DFT results

AlPb<sub>5</sub>S<sub>2</sub>Se<sub>2</sub>Te<sub>2</sub> (#8), far configuration | r²SCAN | shortest Al–Al distance: 5.779 Å